DFT results

r2SCAN-L run on MgNb4O10 in #1 finished: calculated largest gap near E_F = 2.115 eV, calculated electronic gap between occupied and empty levels = 0.484 eV